Simulation summary

We ran r²SCAN with a full core hole on an O atom (neighbours Ga at 1.89 Å (which has 5 O), Ga at 2.05 Å (5 O), Ga at 2.07 Å (4 O), Ga at 2.16 Å (5 O); 3.45 Å from the defect) at an O vacancy (charge +2; the missing O was bonded to 3 Ga; nearest metals Ga at 2.4 Å, Ga at 2.5 Å, Ga at 2.6 Å, Ga at 3.5 Å and Ga at 3.5 Å) in amorphous Ga2O3 (broadening = 1 eV, energy calibrated to expt. ZnO peak) (remark: not checked against measurements; a learned potential made the glass; includes a lasting rearrangement of the glass) and found that its peak absorption cross section at the oxygen K edge (1st peak out of 3) is 1.24 Mb, its O K-edge absorption cross section at the 2nd of 3 peaks is 0.66 Mb and its σ_abs at the 3rd of 3 O K-edge peaks is 1.02 Mb.

We ran r²SCAN+rVV10 on one Ne atom in porous organosilicate glass (SiCOH) with two methyl groups to three Si (modelled as Si27C18O45H54) (at one cell's lowest site, centred 2.69 Å from the nearest atom of the undisturbed glass, closest contact Ne to H 2.75 Å, at rest) (remark: the glass is a bond-switching model) and found that its net charge on the Ne atom by Bader partitioning is -0.01 e, its largest atomic displacement u_max (glass atoms only) is 1.80 Å and its strain energy stored in the glass is 0.00 eV.

When the reaction WF6 → WF5* + F* at a full inhibitor layer of acetic acid (bound by AcOH + OH* → C2H3O2* + H2O; 3.4 per nm²), less one molecule per cell, on a-SiO2 with a surface OH coverage of 4.1 per nm² (1.45 nm² surface unit cell, gas-phase pressure of 10 Pa) is calculated with transition-state theory on r²SCAN+rVV10 (remark: not checked against measurements; one patch of a glass that a learned potential made; the product can fall back, so it assumes a further step that takes 1 s; the slab has a lower form; with estimated vibrations), the common logarithm of the net per-site reaction rate in s⁻¹ at 250 °C, competition from other reactions ignored is -12.5, the common logarithm of the net per-site reaction rate in s⁻¹ at 400 °C, competition from other reactions ignored is -12.9 and the common logarithm of the net per-site reaction rate in s⁻¹ at 550 °C, competition from other reactions ignored is -13.2.

When Ru(CH2C(CH)CH2)(CO)3(a) → Ru(CO)3(a) + CH2C(CH)CH2(a) on ruthenium (10-11) is calculated with optB88-vdW//rev-vdW-DF2 (remark: this method puts whole depositions too far uphill; a ligand is bound by another atom than usual), the energy of reaction with all species adsorbed separately is 0.08 eV.

We ran r²SCAN on Li2PtGa in F-43m (remark: not checked against measurements) and found that its PDOS_Ga-p(EF)/ΣPDOS(EF) is 53 %.

We ran CCSD(T)//PBE0-D3(BJ) on the gas-phase reaction InMe(OMe)2 → InMe(OMe) + OMe (remark: not checked against measurements) and found that its bond dissociation enthalpy at 298 K is 308.2 kJ mol⁻¹.

We ran r²SCAN-D4//ωB97X-D3(BJ) on the MoFCl⁺ + F + 2e⁻ channel in electron ionization of gaseous MoF2Cl (remark: not checked against measurements) and found that its thermochemical threshold Eth(0 K) is 14.03 eV.

When the hcp Ru(0001) / D022 Al3Hf(112) junction (bottom-up sequence, lattice matching 14:3 (surface cells), largest strain 2.9%, in-plane rotation of close-packed rows 25° per successive crystal) is calculated with PBEsol (remark: the same calculation in r2SCAN missed its lab check; an idealized interface), the interfacial work of adhesion, Al3Hf overlayer on Ru is 4.25 J/m2.

We ran HSE06-D3(BJ)//r²SCAN+rVV10 on the reaction H* + H* → H2(g) (recombinative desorption) at the two atoms of one dimer (Si-H and C-H) on otherwise clean Si(001)-2×1 (2.36 nm² cell) (remark: r2SCAN+rVV10 missed its lab check on barriers) and found that its forward activation energy is 2.81 eV and its reverse barrier from the adsorbed products is 0.60 eV.

We ran r²SCAN with semicore states on the 24 Ga atoms in amorphous InGaZnO4 with a low mass density of 5.24 g cm⁻³ (pristine structure from quench run 1) (remark: such values missed their lab check; a learned potential made the glass) and found that its mean absolute C_Q(⁷¹Ga) (all sites) is 17.5 MHz, its ⟨abs(C_Q)⟩ of ⁷¹Ga over the 20 sites with 4 Ga–O bonds each is 17.6 MHz and its ⟨abs(C_Q)⟩ of ⁷¹Ga over the 4 sites with 5 Ga–O bonds each is 16.9 MHz.

When a complex of an Al substitutional and a S substitutional in diamond cubic Si (charge 0, spin 1/2, about Cs symmetry, nucleus: Si with 4 Si at 2.35 to 2.36 Å, 5.77 Å from the atom with the most spin, mean of 2 alike) is calculated with r²SCAN on HSE06 geometries (remark: the isotropic part lacks core polarization), the ²⁹Si isotropic hyperfine coupling constant is -30.7 MHz and the ²⁹Si anisotropic HFCC A_aniso (A∥ = A_iso + 2A_aniso) is -1.59 MHz.

We ran r²SCAN ΔSCF on a Zn atom occupying a Ti lattice site in rutile TiO2 in P42/mnm (charge -2, atom: Ti with 6 O at 1.88 to 2.00 Å, 2.9 Å from the defect) (remark: such values missed their lab check, which had only other elements) and found that its Ti 2p binding energy shift with respect to the pristine bulk is -0.18 eV, its initial-state component of the titanium 2p XPS chemical shift, referenced to the defect-free host is -0.19 eV and its final-state relaxation contribution to the Ti 2p BE shift from the perfect-lattice value is 0.01 eV.

When the gas-phase dissociative ionization e⁻ + Rh(CNMe) → Rh⁺ + CNMe + 2 e⁻ (CNMe: methyl isocyanide) is calculated with CCSD(T)//ωB97X-D3(BJ) (remark: not checked against measurements; a large triples correction; an atom's spin-orbit lowering may be too small), the thermochemical threshold Eth(0 K) is 9.58 eV.

We ran RPBE//rev-vdW-DF2 on cubic TaC (remark: not checked against measurements) and found that its formation energy per atom is -0.57 eV per atom. Experiment gives it a formation enthalpy of -34 kcal/mol, or -0.737 eV/atom (cubic face-centered).

We ran r²SCAN+rVV10//rev-vdW-DF2 on the reaction Ti(N(CH3)2)2(NH3)Cl2* → Ti(N(CH3)2)2(HCl)(NH2)Cl* on N/Ti-terminated TiN(100) (remark: this method puts whole depositions too far uphill) and found that its energy of reaction with all species adsorbed separately is 1.51 eV.

When Al(C2H5)3 adsorbed on Al-terminated θ-CuAl2(001) precovered with 2.2 dmap per nm² (1.83 nm² cell, dmap: 1-dimethylamino-2-propoxide) is calculated with optB88-vdW//rev-vdW-DF2 (remark: the same calculation in rev-vdW-DF2 missed its lab check on clean surfaces; the surface itself rearranges; it may split as it lands), the adsorption energy E_ads (negative = bound) is -1.27 eV.

We ran LAK ΔSCF on r²SCAN geometries on an In atom (with a share of the trapped electrons; neighbours O at 2.15, 2.17, 2.24, 2.24 and 2.62 Å; nearest metal In at 2.76 Å; 2.96 Å from the defect) at interstitial H (charge -1; as a hydroxyl; nearest metals In at 2.5 Å, In at 2.6 Å, In at 2.6 Å, In at 2.7 Å and In at 3.0 Å) in amorphous In-Zn oxide (In:Zn = 5:1) (remark: not checked against measurements; a learned potential made the glass; it may ionize in a larger cell; metals trap two of the electrons, and in HSE06 such forms are almost never as stable as charge +1; includes a lasting rearrangement of the glass; without the cell's charged background, about 0.2 eV higher per unit of positive charge) and found that its In 3d BE shift vs. mean In BE of the defect-free film is -0.31 eV.

We ran r²SCAN+rVV10 on a free-standing (100) slab of monoclinic (P21/c) HfO2 with 7 cation layers (clean surface) (remark: not checked against measurements) and found that its mean cation q_Bader (cation layer 7 from the higher-E_vac face) is 2.58 e.

We ran LAK on r²SCAN geometries on an O atom (bonded to 1 In and 2 Ga at 1.82 to 2.25 Å) in amorphous mixed oxide of indium, gallium and zinc in the atomic proportions 1:3:2 (pristine structure from quench run 1) (remark: such values missed their lab check; a learned potential made the glass) and found that its ¹⁷O quadrupole coupling C_Q (eQV_zz/h) is 4.48 MHz.

We ran harmonic transition-state theory on rev-vdW-DF2 on the bond scission of adsorbed CH3C(CH2)NH2 that gives CH3C(CH2)NH* and H* on copper (111) (remark: this method missed its lab check on barriers) and found that its log10(k1/s⁻¹), forward step, T = 200 °C is 1.7, its log10(k1/s⁻¹), forward step, T = 300 °C is 3.6, its log10(k1/s⁻¹), forward step, T = 400 °C is 5.0, its log₁₀(k_−1/s⁻¹), reverse step, per site with θ = 1 for each reacting adsorbate, T = 300 °C is 5.6 and its reactive sticking coefficient at 300 °C (log10) is -5.9.

When Si–O bond cleavage in Si(OH)3-OSiH3 (a cluster model of SiO2) by HF2⁻ in aqueous solution (2 added explicit waters, c(etchant) = 1 mol/L, associative path instead of the lowest path located) is calculated with ωB97M-V/SMD//B3LYP-D4 (remark: this method missed its lab check), the Gibbs free energy barrier at 25 °C (largest rise from the reactants or any preceding minimum) is 43.4 kJ mol⁻¹.

We ran r²SCAN on a Fe interstitial in cubic diamond (C) (q = +1, spin S = 1/2) and found that its iron–carbon separation for the 5th to 6th closest neighbouring carbon atoms is 1.86 Å, its bond-stretching force constant k between Fe and its 5th through 6th closest C atoms is 16.1 eV/Å², its interatomic distance r(Fe–C) to the 7th closest C atom is 1.87 Å, its Fe–C stretching force constant for the 7th nearest C atom is 14.5 eV/Å², its interatomic distance r(Fe–C) to the 8th closest C atom is 1.95 Å and its Fe–C stretching force constant for the 8th nearest C atom is 13.9 eV/Å².

We ran rev-vdW-DF2 on SiH3SiHSiH3 on Si-terminated CoSi2(111) with 16.1 preadsorbed Si atoms per nm² (1.12 nm² of surface per periodic cell) and found that its shortest bond between an Si atom of the adsorbate and an Si atom of the surface is 2.36 Å, its maximum Si-H bond length within the adsorbate is 1.50 Å and its silicon–silicon bond length in the adsorbate is 2.35 Å.

We ran r²SCAN on O interstitial in an amorphous ZrO2 stack between TiN(001) electrodes with 5.2 nm⁻² excess O (1.7 angstrom from the electrode's outer atomic plane at interface no. 2, 8.6×10¹³ per square centimetre) (remark: one site in one model; includes a wider rearrangement of the stack; only its sign was checked against measurements) and found that its electron Schottky barrier shift (positive if the effective work function rises) is 0.19 eV.

We ran r²SCAN on As solute atom at an O lattice site near the I2 SF on (0001) of ZnO in P63mc (net charge -1 e) (remark: not checked against measurements) and found that its dopant segregation energy at the site closest to the fault plane, taken from the side of the polar fault with the lower dopant energy, negative values meaning segregation is favored is -0.069 eV.

We ran r²SCAN+rVV10 on a polar Pca2_1 HfO2(001) slab between the Zr faces of two ZrN(111) electrodes shorted together (8 cation layers thick, ZrN (NaCl structure) strained to the film's in-plane lattice, single-domain state, abrupt interfaces, polarization zero at cubic fluorite) (remark: this method missed its lab check; the electrode is strained by up to 6.9%; includes any change in the interface's bonding) and found that its n-type SBH difference between polarization states (away from minus toward the electrode) is 0.54 eV, its Φn(P away from electrode) − Φn(P toward electrode), scaled to a thick film is 0.60 eV and its effective electrode screening length (λ_eff) is 0.049 Å.

When anatase TiO2 with 2 Sc for Ti and 1 O vacancy in 16 formula units (lowest arrangement found, stress-free, space group Pm) is calculated with HSE06 on r²SCAN+rVV10 geometries (remark: not checked against measurements), the theoretical Eg is 3.84 eV.

We ran PBE0-D3(BJ) on the gas-phase reaction WO2I2 → WOI2 + O (remark: not checked against measurements) and found that its reaction enthalpy at 298 K is 653.3 kJ mol⁻¹ and its entropy of reaction at 298 K and 1 bar is 158 J/(mol K).

When the gas-phase electron-impact dissociative ionization RhOF2 + e⁻ → F⁺ + RhOF + 2e⁻ is calculated with CCSD(T)//ωB97X-D3(BJ) (remark: not checked against measurements; some of this molecule's thresholds have a large triples correction), the thermochemical threshold Eth(0 K) is 20.79 eV.

When lone ruthenium atom on a free-standing one-layer 1T-PtSe2 membrane with one missing Se atom in the top face is calculated with rev-vdW-DF2 on r²SCAN+rVV10 geometries (remark: not checked against measurements; the top is a crossing of two electronic states), the top-to-bottom penetration barrier (Eb) from the as-landed adsorbed state is 2.40 eV.

When Ge in Fd-3m (compressive loading in the [111] direction, uniaxial stress state) is calculated with r²SCAN, the transverse strain perpendicular to the loading direction and to [1-10] at 12% compressive strain is 2.9 %, the transverse strain perpendicular to the loading direction and to [1-10] at 14% compressive strain is 3.7 %, the transverse strain perpendicular to the loading direction and to [1-10] at 16% compressive strain is 4.4 %, the transverse strain perpendicular to the loading direction and to [1-10] at 17.4% compressive strain is 5.0 %, the transverse strain perpendicular to the loading direction and to [1-10] at 18% compressive strain is 5.3 % and the transverse strain perpendicular to the loading direction and to [1-10] at 19% compressive strain is 5.9 %.

When an antiparallel bilayer of ZrSe2 in AbC AcB stacking (at +4% biaxial strain, sites lettered from the bottom, anions in capitals) is calculated with rev-vdW-DF2 (remark: not checked against measurements), the Ev vs. top-surface vacuum level is -6.004 eV and the conduction band minimum relative to the top vacuum level is -5.233 eV.